- Li₂Ba₂SbBi in P-6m2, No. 187, Li-site Zn (next to 3 Bi), 1 in 8: r2SCAN lattice parameter a 4.940 angstrom, cell length c 9.285 angstrom, mean dopant-site bond length (CN = 3) 2.856 angstrom, volumetric strain based on volume per atom -0.482 %
- ZrFeNiSi₂ in I-4m2, No. 119: PBEsol lattice parameter a 3.713 angstrom, cell length c 9.668 angstrom, mass per unit volume 6.527 g/cc, avg. NN distance r_NN 2.364 angstrom, shortest interatomic distance 2.236 angstrom
- Cr₂Nb₂C₃Si in P3m1, No. 156, Cr-site Mn (site 2 of 4), 25% Mn: r2SCAN lattice parameter a 3.078 angstrom, cell length c 22.32 angstrom, mean dopant-site bond length (CN = 6) 2.139 angstrom, volumetric strain based on volume per atom -0.054 %
- NbS in P3m1, No. 156, Nb-site Hf, 1 in 18: r2SCAN lattice parameter a 3.306 angstrom, cell length c 3.319 angstrom, mean dopant-site bond length (CN = 6) 2.542 angstrom, volumetric strain based on volume per atom 0.534 %